Calculated properties

crystal  symmetry  system  functional  adsorption energy of N by HSE06+D4 [eV]  adsorption energy of O by HSE06+D4 [eV]  adsorption energy of N less that of O by HSE06+D4 [eV]
CuN4Ni14Zn5  P4/m  (001) facet  the study of adsorption in HSE06+D4 (starting from r2SCAN's structures)  -1.35  -0.72  -0.63